Computed values

r²SCAN+rVV10 predicts that Lu7Pd2Te2 (space group Imm2) has a density ρ of 10.21 g/cc, an E_hull (compound itself excluded from the hull) of -9 meV atom⁻¹, an atomization energy per atom of 5.07 eV per atom and a DOS at EF of 0.75 per eV per atom.

Boltzmann equation in r²SCAN predicts that AgBTe2 (space group I-42d) has a fraction of the phonon thermal conductivity carried by interband tunneling at room temperature (r2SCAN BTE) of 9.74 %, a ratio of κL in the most conductive direction to that in the least conductive at room temperature (Boltzmann transport, r²SCAN) of 1.26, a 300 K lattice thermal conductivity (LTC) in the lowest-κ direction from r2SCAN Boltzmann transport calculations of 1.22 W/(m·K), a mean phonon Γ/ω at room temperature (r2SCAN BTE) of 3.07 % and an average κL (r2SCAN, 300 K) of 1.43 W/(m·K).

G0W0 with spin-orbit coupling predicts that monoclinic Lu2O3 (space group C2/m) has a calculated E_gap of 6.21 eV. Experiment gives Lu2O3 (Ia-3) a band gap of 5.5 eV.

HSE06 predicts that double perovskite Sr2CaUO6 has a calculated minimum direct band gap of 4.17 eV.

r2SCAN gives AgScSe2 (space group P3m1) a ΔHf of -1.26 eV per atom.

r²SCANh gives NaMn3Cl8 (space group C2/m) a calculated E_gap of 0.92 eV.

r2SCAN gives the (11-26) surface of Y3Rh4Hg (space group R-3m) a work function φ of 3.40 eV.

r²SCAN+rVV10 gives KInTe2(100) surface (space group I4/mcm) a surface energy γ of 0.31 J/m^2.

r2SCAN gives L21 Ni2TaAl a shear modulus of elasticity of 67 GPa and an E of 181 GPa.

HSE06 predicts that Ho2TeSe2 (space group Fddd) has a ΔHf of -1.97 eV per atom.

HSE06 predicts that Ca3Sn2O7 (space group Cmc2_1) has a calculated minimum direct band gap of 4.56 eV and a calculated band gap in the presence of spin-orbit coupling of 4.53 eV.

Boltzmann equation in the hybrid HSE06 predicts that MgHgTe2 (space group R3m) has a HSE06 Boltzmann-transport lattice thermal conductivity anisotropy (highest/lowest direction) at room temperature of 1.39, a HSE06 Boltzmann-transport lattice thermal conductivity κl along the poorest-conducting direction at room temperature of 2.01 W/(m·K), a mode-averaged phonon linewidth normalized by frequency at room temperature with the HSE06 hybrid functional of 4.0 % and an average κL at room temperature (HSE06, BTE) of 2.53 W/(m·K).

r2SCAN gives Co3Be2B (space group Cmmm) a net magnetization of 0.00 μB per atom.

HSE06 predicts that NaLuTe2 (space group R-3m) has a calculated minimum direct band gap of 3.22 eV.

BSE on r²SCAN gives CdGa4P4S (space group R3m) (element: P, site: P4) a BSE depth of the lowest-energy P K-edge XAS peak below the CBM of -1.8 eV and a P K-edge XLD of 0.06 Mb.

r2SCAN gives Y3RuGe2 (space group Pnma) a net magnetization of 0.00 μB per atom.

HSE06+D3 predicts that CNI (space group R3m) has a net magnetization of 0.00 μB per atom.

HSE06 gives TiO(SO4) (space group C2/c) a calculated minimum direct band gap of 4.31 eV.

G₀W₀@r²SCAN (with r²SCAN's spin-orbit coupling added) gives CdSnP2 chalcopyrite a calculated lowest direct energy gap at the G0W0 level including spin–orbit interaction of 1.10 eV and a calculated energy of the minimum direct gap above Eg in G₀W₀ with SO coupling of 0.00 eV.

r2SCAN predicts that LiRhS2 (space group R-3m) has a ΔHf of -0.92 eV per atom.

r2SCAN gives Nd2Co2SiC (space group Immm) a density ρ of 6.97 g/cc, an E_hull (compound itself excluded from the hull) of -5 meV atom⁻¹ and a DOS at EF of 0.35 per eV per atom.

r²SCAN+rVV10 predicts that ScAsS (space group Pnma) has a shear modulus of elasticity of 64 GPa and an E of 157 GPa.

r²SCAN+U gives GdMnO3 (space group Pnma) a ΔHf of -2.98 eV per atom.

HSE06 predicts that Li2Ta4O11 (space group R-3c) has a calculated minimum direct band gap of 5.21 eV, a calculated band gap in the presence of spin-orbit coupling of 4.91 eV, a density ρ of 7.46 g/cc and an E_hull (compound itself excluded from the hull) of 23 meV atom⁻¹.